Calculations on the neutral point defect N_{i} in YSc5S6 in C2/m (36-atom cell) with HSE06 hybrid DFT yield a mean density of states in a window of roughly ±0.4 eV centred on EF of 0.381 states/eV per atom.
With DFT (PBEsol), we obtain for ZrAg2In in P4mm a mean density of states in a window of roughly ±0.4 eV centred on EF of 0.595 states/eV per atom.
With HSEsol, we obtain for the point defect Cd_{Ag} (next to 8 Ag and 4 Ga) in Ag6GaSn in P4/mmm (1 in 24) (remark: doubtful) a mean density of states in a window of roughly ±0.4 eV centred on EF of 0.229 states/eV per atom.
With HSEsol, we obtain for W4CoCuAl10 in Pmmm a mean density of states in a window of roughly ±0.4 eV centred on EF of 0.118 states/eV per atom, a spin polarization ratio near the Fermi energy of -19.33 % and a largest single-site spin moment (m_max) of 2.012 μB.
Calculations on the point defect As_{Te} (site 2 of 4) in TaWS2Te2 in P3m1 (1 in 12) with r2SCAN+D3(BJ) (remark: doubtful: the average over energy may be far from the value at the Fermi level itself, and can even change the other way) yield a mean density of states in a window of roughly ±0.4 eV centred on EF of 0.494 states/eV per atom.
Calculations on Co5Ni2Al5 in C2 with r2SCAN meta-GGA yield a mean density of states in a window of roughly ±0.4 eV centred on EF of 0.731 states/eV per atom, a spin polarization ratio near the Fermi energy of -55.21 % and a largest single-site spin moment (m_max) of 1.796 μB.
Calculations on the point defect Hf_{Zr} in Sc2ZrS3 in P63/mmc (1 in 6) with r2SCAN meta-GGA yield a mean density of states in a window of roughly ±0.4 eV centred on EF of 0.429 states/eV per atom.
With DFT (PBEsol), we obtain for the neutral point defect Zr_{Al} in ScZrTiAl in P4/nmm (32-atom cell) a mean density of states in a window of roughly ±0.4 eV centred on EF of 1.103 states/eV per atom.
With r2SCAN+SOC, we obtain for the neutral point defect Ir_{Rh} in Ir3Rh in P4/mmm (32-atom cell) a mean density of states in a window of roughly ±0.4 eV centred on EF of 0.981 states/eV per atom.
Calculations on Nb2Ru6B in Fm-3m with HSE06 hybrid DFT yield a mean density of states in a window of roughly ±0.4 eV centred on EF of 0.368 states/eV per atom.
With r2SCAN+rVV10, we obtain for Al substituting for Mg (next to 3 In, 3 Ir, 4 Mg and 1 Ni) in Mg4IrNiIn2 in P-6m2 (25% Al) a mean density of states in a window of roughly ±0.4 eV centred on EF of 0.370 states/eV per atom.
With optB88-vdW, we obtain for L12 TiPd3 in Pm-3m a mean density of states in a window of roughly ±0.4 eV centred on EF of 0.877 states/eV per atom.
With HSEsol, we obtain for CaIrIn4 in Pmma a mean density of states in a window of roughly ±0.4 eV centred on EF of 0.213 states/eV per atom.
Calculations on the point defect Ga_{Nb} in A15 Nb3Te (1 in 24) with OFR2 yield a mean density of states in a window of roughly ±0.4 eV centred on EF of 0.590 states/eV per atom.
With r2SCAN+SOC, we obtain for In substituting for Ga in LaPdGa in P31m (1 in 9) a mean density of states in a window of roughly ±0.4 eV centred on EF of 0.595 states/eV per atom.
With r2SCAN+SOC, we obtain for the neutral point defect V_{Mo} (8-fold site) in Ta2WMo2 in Fmm2 (35-atom cell) a mean density of states in a window of roughly ±0.4 eV centred on EF of 0.674 states/eV per atom.
Calculations on the neutral point defect V_{Au} (next to 3 Au, 3 Ge and 8 Sc) in Sc4Au3Ge in R-3m (32-atom cell) with HSE06 hybrid DFT yield a mean density of states in a window of roughly ±0.4 eV centred on EF of 0.437 states/eV per atom.
Calculations on the neutral point defect V_{W} (site 1 of 3) in NbW3S7Se in P3m1 (36-atom cell) with GFN1-xTB (tight binding) yield a mean density of states in a window of roughly ±0.4 eV centred on EF of 0.436 states/eV per atom.
With rev-vdW-DF2, we obtain for the neutral point defect V_{Si} in Hf2TiSi2 in P4/mbm (30-atom cell) a mean density of states in a window of roughly ±0.4 eV centred on EF of 0.879 states/eV per atom.
With optB86b-vdW, we obtain for CaNi2SiAs in I4mm a mean density of states in a window of roughly ±0.4 eV centred on EF of 0.617 states/eV per atom.
Calculations on the neutral point defect V_{Cu} in YCu4Ga8 in C2/m (26-atom cell) with DFT (PBEsol) yield a mean density of states in a window of roughly ±0.4 eV centred on EF of 0.301 states/eV per atom.
With r2SCAN meta-GGA, we obtain for the neutral point defect Al_{Mn} (next to 6 Mn) in Hf2NbMn8Al in P3m1 (36-atom cell) (remark: doubtful) a mean density of states in a window of roughly ±0.4 eV centred on EF of 0.879 states/eV per atom, a spin polarization ratio near the Fermi energy of -8.95 %, a total spin magnetic moment of the cell of 0.674 μB and a largest single-site spin moment (m_max) of 2.608 μB.
With HSE06 hybrid DFT, we obtain for Co substituting for Pd in Sc4Pd2AuIn in R-3m (1 in 8) a mean density of states in a window of roughly ±0.4 eV centred on EF of 0.495 states/eV per atom, a spin polarization ratio near the Fermi energy of 1.93 % and a largest single-site spin moment (m_max) of 1.974 μB.
Calculations on Pt12GaSn3 in P4/mmm with DFT (PBEsol) yield a mean density of states in a window of roughly ±0.4 eV centred on EF of 0.391 states/eV per atom.
With rev-vdW-DF2, we obtain for Cu3SnO4 in I4mm a mean density of states in a window of roughly ±0.4 eV centred on EF of 0.499 states/eV per atom, a spin polarization ratio near the Fermi energy of -3.05 % and a largest single-site spin moment (m_max) of 0.386 μB.
With DFT (PBEsol), we obtain for the neutral point defect V_{Sc} in ScPt2Zn in I4/mmm (32-atom cell) a mean density of states in a window of roughly ±0.4 eV centred on EF of 0.310 states/eV per atom.
Calculations on Cd substituting for Sn (10-fold site) in Pt2Sn3 in P63/mmc (16.7% Cd) with r2SCAN meta-GGA yield a mean density of states in a window of roughly ±0.4 eV centred on EF of 0.295 states/eV per atom.
With r2SCAN meta-GGA, we obtain for the neutral point defect V_{Eu} in RbEuO2 in R-3m (28-atom cell) a mean density of states in a window of roughly ±0.4 eV centred on EF of 0.482 states/eV per atom, a spin polarization ratio near the Fermi energy of 99.88 %, a total spin magnetic moment of the cell of 33 μB and a largest single-site spin moment (m_max) of 5.839 μB.
Calculations on the point defect Ti_{Nb} in Nb2MoNi in P4/mmm (1 in 16) with HSE06 hybrid DFT yield a mean density of states in a window of roughly ±0.4 eV centred on EF of 0.580 states/eV per atom.
With r2SCAN meta-GGA, we obtain for Sc substituting for Pd in L12 PdCu3 in Pm-3m (1 in 8) a mean density of states in a window of roughly ±0.4 eV centred on EF of 0.347 states/eV per atom.
Calculations on a neutral Ni-on-Cu antisite (next to 4 Ag, 4 Cu and 4 Sn) in Ag2Cu3NiSn2 in Pmm2 (32-atom cell) with vdW-DF2 yield a mean density of states in a window of roughly ±0.4 eV centred on EF of 0.371 states/eV per atom.
Calculations on the point defect Cr_{Ni} in face-centered cubic Ni (1 in 27) with r2SCAN+rVV10 yield a mean density of states in a window of roughly ±0.4 eV centred on EF of 1.176 states/eV per atom, a spin polarization ratio near the Fermi energy of -58.78 % and a largest single-site spin moment (m_max) of 2.542 μB.